DFT results

We ran HSE06 on delafossite YCuO2 [R-3m] (-2% uniaxial strain along [11-20]) and found that its calculated smallest direct gap is 4.017 eV.

When γ-CsPbI3 [Pnma] (-0.5% biaxial strain in the (001) plane) is calculated with r²SCAN+SOC, the calculated smallest direct gap is 2.237 eV.